DFT results

When BaCdPd in P6_3/mmc, no. 194 is calculated with DFT-r2SCAN, the volume is 29.3 Å³ per atom.

We ran DFT-r2SCAN on LuRh2Sn in I4/mmm, no. 139 and found that its formation energy is -0.88 eV per atom.